[rev-vdW-DF2] PbGe₂SnTe₅ (space group No. 156), ε_biax = +3% in the (0001) plane: density of electronic states g(E) within roughly 0.2 eV on either side of the Fermi level = 0.501 states/eV per atom, ΔE vs. the undeformed cell = 8.087 meV atom⁻¹, avg. in-plane stress (+ = tension) = 1.333 GPa